Computed values

Crystal & Case & Functional & Remark & BH [GPa] & VRH shear modulus [GPa] \\
\hline
ZrO2 in the polar orthorhombic Pca2_1 structure with Gd replacing 12.5% and Ge replacing 6.25% of the cations, charge-balanced by vacancies on 3.12% of the O sites & cell and ions relaxed to zero stress, single Zr26Gd4Ge2O62 SQS cell & DFT (PBEsol) & not checked against measurements; the polar phase is strongly distorted & 179 & 76 \\
Sr- and Mo-codoped o-ZrO2 (Pca2₁), Sr at 3.12% and Mo at 3.12% of the cation sublattice & cell and ions relaxed to zero stress, single Zr30SrMoO64 SQS cell & DFT (PBEsol) & not checked against measurements & 186 & 95 \\
ZrO2 in the polar orthorhombic Pca2_1 structure with Ga replacing 6.25% and Sc replacing 6.25% of the cations, charge-balanced by vacancies on 3.12% of the O sites & cell and ions relaxed to zero stress, single Zr28Ga2Sc2O62 SQS cell & HSE06 hybrid DFT & not checked against measurements; the polar phase is strongly distorted; uncertain, as one strain is very soft & 187 & 75 \\
monoclinic (P21/c) ZrO2 with V on 12.5% of the cation sites and N on 6.25% of the anion sites & stress-free, one quasi-random Zr28V4O60N4 cell & r2SCAN+rVV10 & not checked against measurements & 200 & 82 \\
Gd-Ta co-doped m-ZrO2 (P21/c), 6.25 cat% Gd and 6.25 cat% Ta & cell and ions relaxed to zero stress, single Zr28Gd2Ta2O64 SQS cell & r2SCAN+rVV10 & not checked against measurements & 159 & 90 \\
monoclinic P21/c ZrO2 with 3.12% cation-site Co doping and 1.56% of O sites vacant for charge compensation & cell and ions relaxed to zero stress, single Zr31CoO63 SQS cell & r2SCAN+rVV10 & not checked against measurements & 175 & 88 \\
Si-doped o-HfO2 (Pca2₁) at 12.5% of the cation sites, with the dopants layered in successive adjacent cation planes perpendicular to a & no external stress, supercell composition Hf28Si4O64 & DFT-LDA & not checked against measurements & 227 & 107 \\
polar orthorhombic (Pca21) ZrO2 with Se on 1.56% of the anion sites & no external stress, supercell composition Zr32O63Se & DFT (PBEsol) & not checked against measurements & 200 & 98 \\
ZrO2 in the polar orthorhombic Pca2_1 structure with La replacing 3.12% and Al replacing 3.12% of the cations, charge-balanced by vacancies on 1.56% of the O sites & cell and ions relaxed to zero stress, single Zr30LaAlO63 SQS cell & DFT (PBEsol) & not checked against measurements & 185 & 95 \\
gadolinium and germanium co-doped monoclinic ZrO2 (P21/c) on 6.25% and 3.12% of cation sites respectively, with 1.56% of O sites vacant for charge compensation & cell and ions relaxed to zero stress, single Zr29Gd2GeO63 SQS cell & r2SCAN+rVV10 & not checked against measurements & 167 & 84 \\
Pca2₁ Hf0.5Zr0.5O2 with 18.8% Y on cation sites, compensated by vacancies on 4.69% of O sites & cell and ions relaxed to zero stress, single Hf13Zr13Y6O61 SQS cell & DFT (PBEsol) & not checked against measurements; the polar phase is strongly distorted; a more distorted form of the stress-free polar phase is lower & 197 & 85 \\
polar Pca2₁ phase of ZrO2 with 12.5 cat.% Al and F on 6.25% of anion sites & cell and ions relaxed to zero stress, single Zr28Al4O60F4 SQS cell & DFT (PBEsol) & not checked against measurements; the polar phase is strongly distorted; a more distorted form of the stress-free polar phase is lower; uncertain, as one strain is very soft & 160 & 66 \\
Gd- and Ta-codoped o-Hf0.5Zr0.5O2 (Pca2₁), Gd at 3.12% and Ta at 3.12% of the cation sublattice & cell and ions relaxed to zero stress, single Hf15Zr15GdTaO64 SQS cell & DFT-LDA & not checked against measurements & 228 & 113 \\
polar orthorhombic (space group No. 29) Hf0.5Zr0.5O2 with Sc on 6.25% of cation sites, compensating V_O on 1.56% and uncompensated V_O on 3.12% of O sites & cell and ions relaxed to zero stress, single Hf15Zr15Sc2O61 SQS cell & DFT-LDA & not checked against measurements & 218 & 103 \\
Hf0.5Zr0.5O2 (Pca2₁) doped with Ti at 3.12% of the cation sublattice & cell and ions relaxed to zero stress, single Zr16Hf15TiO64 SQS cell & DFT-LDA & not checked against measurements & 227 & 114 \\
Pca2₁ ZrO2 with 3.12% Ba on cation sites, compensated by vacancies on 1.56% of O sites & cell and ions relaxed to zero stress, single Zr31BaO63 SQS cell & r2SCAN meta-GGA & not checked against measurements & 190 & 98 \\
HfO2 in the polar orthorhombic Pca2_1 structure with La replacing 6.25% and Sc replacing 6.25% of the cations, charge-balanced by vacancies on 3.12% of the O sites & cell and ions relaxed to zero stress, single Hf28La2Sc2O62 SQS cell & DFT (PBEsol) & not checked against measurements & 194 & 95 \\
polar orthorhombic (Pca21) HfO2 with Sn on 6.25% of the cation sites and uncompensated vacancies on 1.56% of the O sites & stress-free, one quasi-random Hf30Sn2O63 cell & r2SCAN meta-GGA & not checked against measurements & 198 & 109 \\
polar orthorhombic (Pca21) ZrO2 with Al on 3.12% of the cation sites and F on 1.56% of the anion sites & stress-free, one quasi-random Zr31AlO63F cell & DFT-LDA & not checked against measurements & 218 & 106 \\
polar orthorhombic (Pca21) HfO2 with Al on 6.25% of the cation sites and compensating vacancies on 1.56% of the O sites & stress-free, one quasi-random Hf30Al2O63 cell & DFT-LDA & not checked against measurements & 221 & 99 \\
Pca2₁ HfO2 with 12.5% Bi on cation sites, compensated by vacancies on 3.12% of O sites & cell and ions relaxed to zero stress, single Hf28Bi4O62 SQS cell & r2SCAN+rVV10 & not checked against measurements & 183 & 89 \\
polar orthorhombic (Pca21) ZrO2 with Lu on 12.5% of the cation sites and Nb on 12.5% of the cation sites & stress-free, one quasi-random Zr24Lu4Nb4O64 cell & r2SCAN+rVV10 & not checked against measurements & 193 & 103 \\
polar orthorhombic (Pca21) ZrO2 with Cd on 9.38% of the cation sites and compensating vacancies on 4.69% of the O sites & stress-free, one quasi-random Zr29Cd3O61 cell & r2SCAN meta-GGA & not checked against measurements; the polar phase is strongly distorted & 186 & 76 \\
polar orthorhombic (Pca21) ZrO2 with Mg on 6.25% of the cation sites and compensating vacancies on 3.12% of the O sites & stress-free, one quasi-random Zr30Mg2O62 cell & r2SCAN meta-GGA & not checked against measurements & 192 & 87 \\